Simulation summary

| crystal | system | theory | remark | change in specific resistance relative to the clean grain boundary [fΩ m²] | area-specific resistance [fΩ m²] | average reflection probability R [%] | area-normalised Landauer conductance, G/A [×10¹⁵ S/m²] |
|---|---|---|---|---|---|---|---|
| hcp Ru (11-21)[1-100] symmetrical tilt grain boundary containing Mn | substituted for Ru, areal solute concentration 1.19 atoms/nm² | LDA + Landauer transport | the same calculation in r2SCAN missed its lab check on pure metals' clean boundaries; the functionals differ widely on the added resistance; what a magnetic solute adds depends strongly on the functional; may not be converged | 0.026 | 0.421 | 39.7 | 0.9441 |
| Ti at the Σ3 CSL twist boundary on the (110) plane of bcc Mo | substituted for Mo, areal solute concentration 2.37 atoms/nm² | LAK + Landauer transport | the same calculation in r2SCAN missed its lab check on pure metals' clean boundaries; the solute hardly binds there; the solute's site lies off the boundary plane; may not be converged | 0.099 | 0.891 | 49.8 | 0.5586 |
| nitrogen at a coherent Σ3 (111)[1-10] twin boundary in face-centered cubic copper | solute in interstitial positions, 6.02 per nm² of boundary area | LAK + Landauer transport | the same calculation in r2SCAN missed its lab check on pure metals' clean boundaries; may not be converged | 0.987 | 1.01 | 53.1 | 0.5239 |